DFT results

[Pt(NH₃)(OH)₄(H₂O)] in water, geometry: octahedral, multiplicity: 1
functional: ωB97M-V/SMD//B3LYP-D4 with no outer waters
Wiberg bond order from Pt to ammonia: 0.41
lowest Wiberg bond order from Pt to hydroxide: 0.46
highest Wiberg bond order from Pt to hydroxide: 0.60
Wiberg bond order from Pt to water: 0.27